DFT results

amorphous Ge50Te33Se17
functional: r²SCAN+rVV10
remark: a learned potential made the glass; this method failed its lab check; its conductivities tend to be low
Allen–Feldman (AF) thermal conductivity at T = 300 K: 0.186 W/m-K
Dth at 300 K: 0.133 mm²/s